DFT results

Task: estimate the HSE result for a substitutional bromine impurity at the selenium site in a sheet of NiSe2 (5.56% Br).
Answer: ionization potential 5.5 eV

Q: What does HLE16 give for a 2D sheet of AlPSiS in #156 (1 layer) (remark: doubtful)?
A: The ionization potential is 7.6 eV.

Task: estimate the r²SCAN result for a (10-10)-oriented Rb2Sb2Al2O7 surface in #164 (14.8 Å film).
Answer: ionization potential 4.1 eV

Task: estimate the TASK result for a 2D sheet of P2WO8 in #164 (2 layers).
Answer: ionization potential 10.4 eV

Task: estimate the LDA result for a 2D sheet of AsP in #156 (4 layers) (remark: doubtful: the smearing may have much effect on the result).
Answer: ionization potential 5.3 eV

Q: What does LAK give for a (100)-oriented InAl2P2Sb surface in #119 (4.1 Å film)?
A: The ionization potential is 5.1 eV.

Q: What does r²SCAN give for a (110)-oriented CsBH4 surface in #216 (12.8 Å film)?
A: The ionization potential is 6.5 eV.

Q: What does r2SCAN+D3(BJ)-ATM give for a (11-20)-oriented CaHgO2 surface in #194 (5.3 Å film)?
A: The ionization potential is 4.7 eV.